Computed values

Crystal  Symmetry  System  Theory  Remark  Density of states within about 0.4 eV of the Fermi level [states/eV per atom]
SrCuSb  P63/mmc  Lu substituting for Sr, 25% Lu  LDA+SOC  -  0.359
GePtSc  #62  -  hybrid DFT (HSE06)  -  0.304
Cu13Pd3  #38  neutral B at an interstitial site, 32-atom simulation cell  r2SCAN+rVV10  -  0.277
NiCuZnAl  P4mm  Sn substituting for Al, 1 in 8  DFT (r2SCAN)  -  0.337
CaPd6Cu6  C2/m  neutral Cu vacancy (site 1 of 2), 26-atom cell  HISS  doubtful: the average over energy may be far from the value at the Fermi level itself, and can even change the other way  0.198
A15 Mo3Si  #223  -  WC  -  0.487
Au8SnZn2  #12  -  mBEEF  -  0.255
Sc3Si  #62  neutral Sc vacancy (12-fold site), 32-atom simulation cell  hybrid DFT (HSE06)  -  0.806